r2SCAN gives ordered Ta<sub>2.5</sub>Nb<sub>0.5</sub>Ir<sub>2</sub>PtAl<sub>2</sub>Sb (C2) a density ρ of 12.35 g/cm^3, an energy relative to competing phases of 33 meV per atom and an atomization energy per atom of 6.56 eV per atom.
r2SCAN+U predicts that W<sub>3</sub>Bi<sub>17</sub>O<sub>34</sub> (P1) has a volume per atom of 16 Å³/atom.
r2SCAN predicts that RhPt5 (P-3m1) has a volume per atom of 15 Å³/atom.
r2SCAN gives VNb<sub>4</sub>Te<sub>4</sub> (I4/m) a calculated E<sub>g</sub> of 0.0 eV.
r2SCAN+rVV10 gives wurtzite BeSe a calculated E<sub>g</sub> of 3.6 eV. As measured, BeSe (F-43m) has a band gap of 4.0 eV.
r2SCAN+rVV10 gives the (20-23) face of ordered In<sub>0.875</sub>Al<sub>0.125</sub>As (P3m1) a surface energy of 0.8 J m-2.
DD-RSH-CAM gives AlZn<sub>2</sub>CsTe<sub>4</sub> (C222<sub>1</sub>) a calculated band gap energy E<sub>g</sub> from DD-RSH-CAM of 2.49 eV.
r2SCAN+rVV10 predicts that ZrHf<sub>3</sub>CsN<sub>5</sub> (P6<sub>3</sub>mc) has a calculated E<sub>g</sub> of 0.0 eV.